Simulation summary

When HfTaSi2 (P4/mmm) is calculated with PBEsol (remark: doubtful: the cell is unstable against strain in DFT), the elastic constant C11 is 118.5 GPa, the elastic constant C12 is 234.4 GPa, the elastic constant C13 is 134.3 GPa, the elastic constant C33 is 261.6 GPa and the elastic constant C44 is 56.27 GPa.
When K3SbSe3 (R3m) is calculated with SevenNet-0 (machine-learned potential), the elastic constant C11 is 9.86 GPa, the elastic constant C12 is 4.37 GPa, the elastic constant C13 is 10.66 GPa, the elastic constant C33 is 23.27 GPa and the elastic constant C44 is 4.15 GPa.
When tetragonal Cd5Cu (P4/mmm) is calculated with PET-OMAD-S (machine-learned potential), the elastic constant C11 is 79.57 GPa, the elastic constant C12 is 65.90 GPa, the elastic constant C13 is 60.36 GPa, the elastic constant C33 is 72.63 GPa and the elastic constant C44 is -1.64 GPa.
When cubic HfPtNiZn (F-43m) is calculated with PET-OMat-S (machine-learned potential), the elastic constant C11 is 165.6 GPa, the elastic constant C12 is 165.8 GPa and the elastic constant C44 is 40.33 GPa.
We ran PBEsol on cubic PtRhAl2 (Fm-3m) (remark: doubtful: the cell is unstable against strain in DFT) and found that its elastic constant C11 is 174.2 GPa, its elastic constant C12 is 224.8 GPa and its elastic constant C44 is 105.3 GPa.
We ran PET-MAD-S 1.6 (machine-learned potential) on rhombohedral CsKSe6At2 (R3) and found that its elastic constant C11 is 11.52 GPa, its elastic constant C12 is 12.69 GPa, its elastic constant C13 is 4.63 GPa, its elastic constant C33 is 5.80 GPa and its elastic constant C44 is 0.93 GPa.
When tetragonal LaScNb2O8 (I-4) is calculated with SevenNet-0+D3(BJ) (machine-learned potential) (remark: doubtful: the cell is unstable against strain in DFT), the elastic constant C11 is 204.7 GPa, the elastic constant C12 is 117.4 GPa, the elastic constant C13 is 79.78 GPa, the elastic constant C33 is 166.9 GPa and the elastic constant C44 is 22.71 GPa.
We ran PET-OMAD-S+D3(BJ) (machine-learned potential) on YZnSbS (R-3m) and found that its elastic constant C11 is 95.99 GPa, its elastic constant C12 is 60.78 GPa, its elastic constant C13 is 45.38 GPa, its elastic constant C33 is 106.5 GPa and its elastic constant C44 is -14.19 GPa.
When hexagonal LiTaSe2 (P-6m2) is calculated with PBEsol (remark: doubtful: the cell is unstable against strain in DFT), the elastic constant C11 is 164.9 GPa, the elastic constant C12 is 36.38 GPa, the elastic constant C13 is 34.59 GPa, the elastic constant C33 is 130.3 GPa and the elastic constant C44 is -3.94 GPa.
When tetragonal Zr8Pd (I4/mmm) is calculated with MACE-MPA-0 (machine-learned potential), the elastic constant C11 is 75.79 GPa, the elastic constant C12 is 125.8 GPa, the elastic constant C13 is 81.22 GPa, the elastic constant C33 is 109.3 GPa and the elastic constant C44 is 34.09 GPa.
When tetragonal PbGeAs2 (I-42d) is calculated with r2SCAN (remark: doubtful: the cell is unstable against strain in DFT), the elastic constant C11 is 104.3 GPa, the elastic constant C12 is 54.02 GPa, the elastic constant C13 is 35.37 GPa, the elastic constant C33 is 33.05 GPa and the elastic constant C44 is 16.97 GPa.
We ran MACE-MPA-0+D3(BJ) (machine-learned potential) on tetragonal LiBiTi2O6 (P4mm) (remark: doubtful: the cell is unstable against strain in DFT) and found that its elastic constant C11 is 202.8 GPa, its elastic constant C12 is 15.90 GPa, its elastic constant C13 is 42.48 GPa, its elastic constant C33 is 47.27 GPa and its elastic constant C44 is -37.15 GPa.
We ran PBEsol on tetragonal BaLaRuO4 (I4mm) (remark: doubtful: the cell is unstable against strain in DFT) and found that its elastic constant C11 is 119.4 GPa, its elastic constant C12 is 263.0 GPa, its elastic constant C13 is 88.80 GPa, its elastic constant C33 is 288.6 GPa and its elastic constant C44 is 54.88 GPa.
When tetragonal NiRh4Al5 (P4/m) is calculated with PBEsol (remark: doubtful: the cell is unstable against strain in DFT), the elastic constant C11 is 299.2 GPa, the elastic constant C12 is 154.7 GPa, the elastic constant C13 is 155.2 GPa, the elastic constant C33 is 301.2 GPa and the elastic constant C44 is 121.7 GPa.
We ran PET-OMat-S (machine-learned potential) on rhombohedral Ga7P3N2Sb2 (R3m) and found that its elastic constant C11 is 73.49 GPa, its elastic constant C12 is 58.83 GPa, its elastic constant C13 is 56.47 GPa, its elastic constant C33 is 126.2 GPa and its elastic constant C44 is -24.04 GPa.
When tetragonal Ti2TaZn (P4/mmm) is calculated with PET-OMat-S (machine-learned potential) (remark: doubtful: the cell is unstable against strain in DFT), the elastic constant C11 is 133.3 GPa, the elastic constant C12 is 138.2 GPa, the elastic constant C13 is 103.9 GPa, the elastic constant C33 is 122.3 GPa and the elastic constant C44 is 75.67 GPa.